Computed values

Al2Y in Fd-3m, no. 227, yttrium atoms randomly occupying aluminum lattice sites, concentration 9% on the aluminum sublattice, 5.9 per 100 sites overall; r²SCAN on PBEsol geometries; rough share of the projected density of states at the Fermi level (on Y) 89 %; rough share of the projected density of states at the Fermi level (on Al) 11 %
Cu3Al in Pmmn, antisite disorder, long-range order parameter 0.00, where 1 is ordered and 0 random; r²SCAN on PBEsol geometries; rough share of the projected density of states at the Fermi level (on Al) 10 %; rough share of the projected density of states at the Fermi level (on Cu) 90 %